Simulation summary

B2Zr in P6/mmm, AlB2 prototype, fully relaxed shear in the (0001)[2-1-10] slip system | r2SCAN | ρv² of the slowest elastic wave under 14% shear strain 124.2 GPa | ρv² of the slowest elastic wave under 21% shear strain 60.8 GPa
C6H5O2⁻ in water, singlet, protonated at phenolic O; ligand, in any protonation state: catecholate | B3LYP-D4/C-PCM with no outer waters | highest harmonic vibrational frequency 3548 cm-1
WZ ZnO (bulk), equilibrium lattice at zero stress | PBEsol on r2SCAN+rVV10 geometries (remark: not checked against measurements) | theoretical band gap 0.71 eV
amorphous Si28B24N54C8H10 cell representing SiBCN with 8 at.% H, one Kr atom, solute at rest in its lowest-energy site in one amorphous cell, centred 2.99 Å from the nearest atom of the solute-free host, minimum solute–host separation r(Kr–H) = 2.99 Å | r2SCAN+rVV10 (remark: the glass is a bond-switching model) | Kr Bader charge 0.00 e | max. atomic displ. (host atoms) 0.07 Å | strain energy E_strain of the host glass 0.01 eV
monoclinic O2Zr in P21/c, Mg interstitial, in the lowest-energy configuration along its migration path | r2SCAN (remark: a rival form or path lies close; not checked against measurements) | V_rel (q = +2, E_F = VBM) 7.1 Å3 | defect relaxation volume in charge state +2 at E_F = E_CBM 7.3 Å3
AlNi in Pm-3m, isolated 1.21 nm thick (110) slab, thickness of 6 atomic planes | PBEsol on rescaled r2SCAN geometries | density of states at the Fermi level 0.442 states/(eV atom)
Zn-doped wurtzite BeO with Zn on 50% of cation sites, σ = 0, single SQS configuration, Be24Zn24O48 | LDA (remark: not checked against measurements) | c-axis longitudinal speed of sound under open-circuit conditions 8.12 km s⁻¹
perovskite-type CaZrO3, (001)-oriented film under 0% biaxial strain, Pnma phase, pseudocubic axes with a ≤ b, single domain, constant strain, T = 0 K | r2SCAN+rVV10 with PBEsol's Born charges and ε∞ (remark: not checked against measurements) | static relative permittivity ε_r (lowest principal value) 28.7 | intermediate principal static dielectric constant 29.4 | static dielectric constant κ along the highest-permittivity principal axis 50.5
second intermediate in the aqueous cleavage of the Si-Ge bond of Si(GeH3)F2-GeH3 (a cluster model of SiGe) by F⁻, 3 further explicit waters, etchant at 1 mol/L, associative path; at this point: with the bond broken and a new group on the center | ωB97M-V/SMD//B3LYP-D4 | intrinsic atomic orbital partial charge on the central silicon atom 1.67 e | intrinsic atomic orbital (IAO) charge of the departing germanium -0.41 e
Al2Au in Fm-3m, one F atom captured by the Al monovacancy, F coordination: 1 Al, incl. E_f(V_Al) vs. elemental Al, F source: F2 gas | r2SCAN (remark: not checked against measurements; it has a very soft mode at the vacancy, so its vibrations are rough) | ZPE-corrected solution energy -0.87 eV
phosphosilicate glass with one P to eight Si (modelled as Si32P4O74), one triplet O2 molecule, at one cell's bottleneck, in a ring of 9 Si, 1 P and 10 O atoms, centred 2.18 Å from the nearest atom of the undisturbed glass, closest contact O to O 2.55 Å | PBE0-D3(BJ) on r2SCAN+rVV10 geometries (remark: not checked against measurements; the glass is a bond-switching model; the search can miss sites where the gas takes an electron or reacts) | activation energy of permeability (peak of the lowest-barrier path across the glass, gas-phase reference) 0.77 eV | E_a for diffusion (highest transition state on the easiest route through the glass vs. the most stable site) 0.95 eV
gas-phase dissociation GeMe(CF3) → Ge(CF3) + CH3 | PBE0-D3(BJ)//ωB97X-D3(BJ) (remark: not checked against measurements) | BDE at 0 K 2.77 eV
gaseous Rh(C5Me5)(CO), name: carbonyl(pentamethylcyclopentadienyl)rhodium | binary-encounter-Bethe (BEB) theory on Hartree-Fock orbitals with an ωB97M-V threshold (remark: not checked against measurements; Hartree-Fock's electronic state may differ from DFT's; a ground state's spin is unsure) | total ionization cross section at an incident electron energy of 50 eV 29.9 Å² | total ionization cross section at an incident electron energy of 70 eV 31.9 Å² | total ionization cross section at an incident electron energy of 100 eV 31.4 Å² | total ionization cross section at an incident electron energy of 200 eV 25.3 Å² | total ionization cross section at an incident electron energy of 500 eV 15.0 Å² | total ionization cross section at an incident electron energy of 1000 eV 9.17 Å²
Al3Ti in I4/mmm, Na-on-Ti substitution | r2SCAN (remark: not checked against measurements) | defect formation energy of dissolved Na, chemical potentials fixed by bulk Na and bulk Ti 3.02 eV
CuAu-ordered AlAs2Ga in P-4m2, Ta interstitial, atomically ordered alloy, each species in equilibrium with its pure elemental phase | r2SCAN with HSE06 band edges (remark: a lower state may be missing; not checked against measurements) | formation energy with the Fermi level at midgap 3.71 eV | favored charge state for the Fermi level at the gap center 1 e
SiOCH model surface of methylated a-SiO2 (2.8 Si-CH3/nm², 1.4 OH/nm²), reaction O-H* + Ru(EtCp)(NC4H4) → O-Ru(EtCp)* + pyrrole (Ru(EtCp)(NC4H4) = (ethylcyclopentadienyl)(pyrrolyl)ruthenium) at a full inhibitor layer of (dimethylamino)trimethylsilane (bound by SiMe3(NMe2) + H* → SiC3H9* + C2H7N; 0.7 per nm²), 1.45 nm² supercell | r2SCAN+rVV10 (remark: not checked against measurements; from a constrained structure, not a true saddle; one patch of a glass that a learned potential made; the slab may have a lower form; the true top may be higher) | ΔE_TS (vs. separated reactants) 0.43 eV | activation barrier from the adsorbed state 1.11 eV | E_TS(inhibited) − E_TS(uninhibited), each at its best site 0.28 eV
polar orthorhombic (Pca21) Hf0.5Zr0.5O2 with Ce on 6.25% of the cation sites, (111) film, biaxial strain ε = -2%, one quasi-random cation arrangement in a Hf15Zr15Ce2O64 cell | r2SCAN+rVV10 (remark: not checked against measurements) | ε_r^S (static, mean) 23.1 | static relative permittivity ε_r along the film normal at constant strain 24.5 | direction-averaged optical permittivity 5.04 | κ along the long axis a (static, fixed strain) 20.0 | ε_22^S (static) 24.3 | static dielectric constant along the polar c axis at fixed strain 25.0
reaction Ru(C2H4)(CO)3(g) + e⁻ → Ru(C2H4)(CO)2⁺(g) + CO(g) + 2e⁻ | B2GP-PLYP-D3(BJ)//ωB97X-D3(BJ) (remark: not checked against measurements) | 0 K thermochemical limit for the reaction 9.23 eV
complex of Mo-site vanadium and a neighboring hydrogen adatom in freestanding single-layer 2H-MoSe2 | HSE06 (remark: the same atoms are lower as another defect; such sites, shapes and spins missed their lab check) | nearest-neighbour V–H distance in charge state -1 2.17 Å | Bader charge of the V atom in charge state -1 1.32 e | nearest-neighbour H–Se distance in charge state -1 1.50 Å | Bader charge of the H atom in charge state -1 -0.06 e
hydrogenated amorphous carbon (a-C:H) with 36% H (modelled as C96H54), one Ar atom, at one cell's bottleneck, in a ring of 24 C atoms, centred 1.72 Å from the nearest atom of the undisturbed glass, closest contact Ar to H 2.09 Å | r2SCAN on r2SCAN+rVV10 geometries (remark: not checked against measurements; the glass is a bond-switching model) | activation energy of permeability (peak of the lowest-barrier path across the glass, gas-phase reference) 1.82 eV | E_a for diffusion (highest transition state on the easiest route through the glass vs. the most stable site) 1.85 eV
Ge-doped β-Ga2O3 (C2/m, 4.17% of Ga sites substituted, 1.6×10²¹ cm⁻³), uncharged dopants in a regular array, each next to 4 oxygen atoms, r2SCAN lattice as before doping, mirror-only site symmetry, SOC ignored | HSE06 on r2SCAN geometries (remark: this method missed its lab check; another form is close in energy, and other methods may prefer it) | theoretical Δ(E_C − E_V) on doping for the host-like band edges -0.268 eV
Mo(N(CH3)2)4 adsorbed on Mo/Si-terminated tetragonal MoSi2(110) | detailed balance with unit sticking on r2SCAN+rVV10//rev-vdW-DF2 (remark: the same calculation in rev-vdW-DF2 missed its lab check on binding energies) | log10(k_des/s⁻¹) at 200 °C -21.7 | log10(k_des/s⁻¹) at 300 °C -13.8 | log10(k_des/s⁻¹) at 400 °C -8.2
InP(100)-(2×2), ending in P dimers with one H each, etch step *In + *PH2 + HF(g) → *In-F + PH3(g) (HF turning PH2 into PH3; once the site has reacted with 1 HF), 1.39 nm² surface cell | r2SCAN+rVV10 | change in zero-point energy from the adsorbed state to the transition state -0.02 eV | zero-point vibrational energy correction to the TS energy, with separated reactants as the zero of energy 0.05 eV | zero-point vibrational energy correction to the adsorption energy before reaction 0.08 eV | zero-point contribution to the reaction energy with reactants and products both at infinite separation -0.09 eV
gaseous SeOF2, name: difluorooxoselenium | PBE0-D3(BJ)//ωB97X-D3(BJ) (remark: not checked against measurements) | first vertical ionization energy 12.15 eV | adiabatic ionisation energy 11.74 eV | EA_vert 0.11 eV | vertical detachment energy of the anion 3.76 eV